Computed values

## Zn/Si co-substituted wurtzite AlN with cation-site fractions of 16.7% Zn and 16.7% Si, (0001) film at +2% biaxial strain, one quasi-random Al32Zn8Si8N48 cell, single domain
DFT-PBEsol results
remark: the same calculation in r2SCAN+rVV10 missed its lab check
piezoelectric constant d33,f of a clamped film (along its normal): 5.28 pm/V

## CH adsorbed on Si/Ti-terminated Ti₅Si₃(0001), 1.44 nm² cell
rev-vdW-DF2 results
remark: the surface itself rearranges; the program warned about an electronic state
work function (9.7 per nm²): 3.79 eV
mean Bader charge per adsorbate (9.7 per nm²): -1.56 e

## gas-phase reaction Al(CH3)I2 → AlI + CH3I
rev-vdW-DF2//PBE0-D3(BJ) results
remark: not checked against measurements
reaction enthalpy at 298 K: 234.8 kJ/mol

## L11 CuPt (R3̄m, #166)
RPBE results
remark: not checked against measurements
electron-phonon coupling constant λ: 0.160
transport electron-phonon coupling constant λ_tr (along a): 0.173
transport electron-phonon coupling constant λ_tr (along c): 0.106
logarithmic average phonon energy ω_log: 14.3 meV

## amorphous In-Ga-Zn oxide (In:Ga:Zn = 1:3:6), O atom (bonded to 3 Ga; 2.35 Å from the defect) at interstitial H (charge -1; as H on metal; nearest metals Ga at 1.7 Å, Zn at 1.8 Å, Ga at 2.2 Å, Ga at 2.6 Å and In at 3.5 Å)
DFT-r2SCAN results
remark: not checked against measurements; a learned potential made the glass; usually not the lowest form at this charge; without the cell's charged background, about 0.2 eV higher per unit of positive charge; with the core hole its sign may differ
initial-state O 1s binding-energy shift (relative to its element's mean in the defect-free film): 0.26 eV
initial-state O 1s binding-energy shift (relative to the same atom without the defect): -0.37 eV

## EtSH adsorbed on Si(110), with one H on each top Si atom, coverage 0.80 per nm², intact
HSE06-D3//r²SCAN+rVV10 results
remark: not checked against measurements
adsorption energy (negative if bound): -0.35 eV

## polar orthorhombic (Pca21) Hf₀.₅Zr₀.₅O₂ with La on 6.25% of the cation sites and Ta on 6.25% of the cation sites, stress-free, one quasi-random Hf14Zr14La2Ta2O64 cell, single domain, axis 1 the long one and 3 along the polarization as counted from fluorite
r²SCAN+rVV10 results
remark: not checked against measurements
elastic constant C11: 356 GPa
elastic constant C22: 388 GPa
elastic constant C33: 366 GPa
elastic constant C23: 130 GPa
elastic constant C13: 109 GPa
elastic constant C12: 144 GPa

## TiN (Fm3̄m, #225), close-packed ledge of type B (triangular microfacet) on the (111) surface, N-terminated,, unreconstructed, one layer high, from the vicinal (221) surface with terraces 8.6 Å wide, lowest-energy edge termination in PBEsol at midway chemical potentials, whose least coordinated atom is N with 3 neighbours, with 0.67 fewer N atoms per period than the crystal and its terraces would have, for the Ti atom with 4 neighbours within 2.53 Å
DFT-PBEsol results
outward displacement from the bulk site (normal to the vicinal surface): -0.26 Å
mean change in its bond lengths from the bulk: -6.6 %
centre of its occupied d states (relative to the Fermi level): -3.46 eV

## amorphous InGaZnO4 (cooled at 270 K/ps), O atom (bonded to 2 In and 1 Zn; 3.01 Å from the defect) at an O vacancy holding one H (charge -1; as H on metal; the missing O was bonded to 2 In and 1 Ga; nearest metals Ga at 1.6 Å, In at 2.1 Å, In at 2.7 Å, Ga at 3.5 Å and Ga at 3.6 Å)
LAK on r²SCAN geometries results
remark: such values missed their lab check; a learned potential made the glass; it may ionize in a larger cell; metals trap two of the electrons, and in HSE06 such forms are almost never as stable as charge +1
quadrupole coupling C_Q of ¹⁷O: 5.17 MHz

## encounter complex for gas-phase conversion of Pt(CH₂CHCH₂)₂ and Al(CH₃)₃ into Pt(CH₂CHCH₂)(CH₃) and Al(CH₂CHCH₂)(CH₃)₂ by ligand exchange, singlet
PBE0-D3(BJ)//ωB97X-D3(BJ) results
remark: not checked against measurements
enthalpy at 298 K relative to the separated reactants: -49.5 kJ/mol

## O-deficient orthorhombic Pca2_1 HfO₂ with uncompensated vacancies on 1.56% of the O sites, (001) film at -2% biaxial strain, Hf32O63 cell, uniform polarization reversal with the polar and spacer layers swapping roles
r²SCAN+rVV10 results
remark: not checked against measurements
switching barrier: 86.8 meV per formula unit
energy of the reversed state relative to the start, with the dopants left in place: 6.3 meV per formula unit
spontaneous polarization (half the charge switched along c): 60.6 μC/cm²

## wurtzite Al0.67Sc0.33N with B on 12.5% of the cation sites, stress-free, one quasi-random Al26Sc16B6N48 cell, uniform polarization reversal through the layered hexagonal structure
HSE06 on r²SCAN+rVV10 geometries results
remark: not checked against measurements
switching barrier: 169.7 meV per formula unit

## elementary step CH₂CHCH₂* → CH₂CCH₂* + H* on the Si-terminated (011) surface of IrSi (axes b < a < c)
rev-vdW-DF2 results
remark: not checked against measurements
reaction energy (each species adsorbed separately): 0.58 eV

## Cl in place of Si at the WSi₂(110) (tetragonal) / TiN(111) (Ti-terminated) coincidence interface, one solute atom per 0.71 nm², matched at 4:9 surface cells, rotated by 0.2°, TiN strained by 1.2% and 0.4%
RPBE results
remark: the same calculation in r2SCAN missed its lab check; an idealized interface, with no sites tried inside the TiN; the conductor would break within itself first
Rice-Wang change in the work of separation per solute atom (negative if embrittling) (solute on the WSi2 fracture surface): -3.76 eV

## Os (P6₃/mmc, #194), vacancy-mediated Mo diffusion, on Os's site, paired with a vacancy of Os
optB86b-vdW on r²SCAN geometries results
remark: not checked against measurements
migration barrier (within the (001) plane): 3.08 eV
upper bound on the migration barrier (in all three dimensions): 3.22 eV
solute-vacancy binding energy (positive if they attract): -0.02 eV

## solid Y₂O₃ (Ia-3), etch reaction 1/2 Y2O3(s) + 3 Hacac(g) → Y(acac)3(g) + 1.5 H2O(g)
rev-vdW-DF2//r²SCAN+rVV10 results
remark: only r2SCAN+rVV10 has a lab check's verdict
overall reaction energy per atom removed: -0.22 eV

## gas-phase reaction TaCl4 → TaCl3 + Cl
RPBE//PBE0-D3(BJ) results
remark: a ground state's spin is unsure
reaction enthalpy at 298 K: 405.8 kJ/mol

## bare α-Al₂O₃ (0001) substrate, Cl atom (in Cl4Nb; bonded to Nb; one of 2 alike) of reacted NbCl5 (split into Cl4Nb (on Al and O) and Cl (on Al)), coverage 0.73 per nm²
PBEsol ΔSCF on r²SCAN+rVV10 geometries results
remark: not checked against measurements; other products may be lower
core-level Cl 2p3/2 binding-energy shift (relative to Cl bonded to Nb in gaseous NbCl5, the mean over its unlike such atoms): -2.22 eV

## reaction Pt(acac)2(g) + 2 SiH3Cl(g) → PtSi(s) + 2 CH3C(O)CHCCH2(g) + SiCl2(g) + 2 H2(g) + 2 H2O(g), acac: acetylacetonate
CCSD(T) with measured sublimation enthalpies and rev-vdW-DF2's formation energy of the solid results
reaction enthalpy at 298 K: 1.54 eV

## polar orthorhombic ZrO₂, Zr-site Hf (Hf_Zr), with the pure elements as reservoirs
rev-vdW-DF2 with HSE06 band edges results
remark: not checked against measurements
formation energy with Fermi level in mid gap: -0.10 eV
most stable charge with Fermi level in mid gap: 0.00 e

## polar dissociation of an isolated MoCl₃Br₂ molecule to MoCl₂Br₂⁺ and Cl⁻ by electron impact
PBE0-D3(BJ)//ωB97X-D3(BJ) results
remark: not checked against measurements
thermochemical threshold energy at 0 K: 6.92 eV

## Cu₂SrSi₂ (I4/mmm, #139), (110) top surface, current along [1-11], single crystal with fully diffuse surfaces
r²SCAN + a Boltzmann size-effect model results
remark: not checked against measurements; its bulk resistivity comes from a calculation that missed its lab check
square-wire resistivity at 295 K (5 nm wide): 29.0 μΩ cm
square-wire resistivity at 295 K (10 nm wide): 18.7 μΩ cm
square-wire resistivity at 295 K (20 nm wide): 13.5 μΩ cm

## HfCp(NMe2)3 adsorbed on bare Ir(111), coverage 0.98 per nm², intact
r²SCAN+rVV10 results
remark: this method missed its lab check
adsorption energy (negative if bound): -3.20 eV

## reaction H2* + Cl* → HCl* + H* on Si-terminated MnP-type RhSi(011) (axes b < a < c)
r²SCAN+rVV10//rev-vdW-DF2 results
remark: the same calculation in rev-vdW-DF2 missed its lab check
activation barrier from the separately adsorbed reactants: 1.01 eV